Simulation summary

Q: What does DFT-r2SCAN give for a neutral O vacancy in cubic CaSiO3 perovskite (Pm-3m) (O-rich)?
A: The formation energy is 6.56 eV.

Task: estimate the DFT-r2SCAN result for CaLaCo4As4 (P4/mmm).
Answer: calculated band gap 0.00 eV

Task: estimate the r2SCAN+rVV10 result for ZrPd3In2 (P-3m1).
Answer: formation energy -0.69 eV/atom

Q: What does DFT-r2SCAN give for DyMgIn (P-62m)?
A: The density is 6.63 g/cm³, the energy above competing phases is -78 meV/atom and the states at Fermi level is 0.13 per eV per atom.

Q: What does DFT-PBEsol give for Hf5NiSb3 (P63/mcm)?
A: The formation energy is -0.59 eV/atom.

Task: estimate the DD-r2SCANH with spin-orbit coupling result for Ca2YSbO6 (P21/c).
Answer: calculated band gap 7.22 eV

Q: What does r2SCAN+rVV10 give for Hf2Sb3Te (Cm)?
A: The magnetic moment is 0.00 μB/atom.

Task: estimate the r2SCAN+rVV10 result for KInSb4 (Pnma).
Answer: magnetic moment 0.00 μB/atom